Calculated properties

crystal, symmetry, functional, no(589 nm), real part of the refractive index for E ∥ c at 589 nm
Li₄Y₃BiSe₈, R-3m, r²SCAN shifted to the HSE06 gap, 2.91, 2.75